{"formula": "monoclinic SnGeO₄", "sg": "P2₁/c, monoclinic", "case": "(001) slab, 4.9 Å thick film", "xc": "PBE+D3(BJ)", "E_vac − E_CBM [eV]": 6.25}
{"formula": "gamma-GaSe", "sg": "R3m", "case": "sheet, 3 layers", "xc": "HSE06@PBE", "E_vac − E_CBM [eV]": 3.60, "experimental value": "GaSe (phase not stated): electron affinity 3.35 eV"}
{"formula": "trigonal CoCl₂ (cobalt(II) chloride)", "sg": "P3̄m1, trigonal", "case": "two-dimensional (2D) nanosheet, 1-layer", "xc": "HSEsol", "E_vac − E_CBM [eV]": 4.15}
{"formula": "rock-salt lead selenide", "sg": "Fm3̄m, cubic", "case": "(110) slab, 13.2 Å thick film", "xc": "PBE", "E_vac − E_CBM [eV]": 3.73, "experimental value": "PbSe (Fm-3m): electron affinity 4.2 eV"}
{"formula": "SnGe", "sg": "F-43m", "case": "(110) surface, 4.4 Å film, hydrogen-capped", "xc": "PBEsol", "E_vac − E_CBM [eV]": 3.53}
{"formula": "cinnabar mercury telluride", "case": "(101̄0) slab, 13.7 Å thick film", "xc": "WC", "E_vac − E_CBM [eV]": 3.75, "experimental value": "HgTe (F-43m): electron affinity 5.5 eV"}
{"formula": "1T-SnSe2", "sg": "P-3m1", "case": "sheet, 4 layers", "xc": "LAK", "E_vac − E_CBM [eV]": 5.09, "experimental value": "SnSe2 (P-3m1): electron affinity 5.18 eV (n-type)"}
{"formula": "CdV2O6", "sg": "C2/m", "case": "(010) surface, 3.6 Å film", "xc": "SCAN", "E_vac − E_CBM [eV]": 4.76}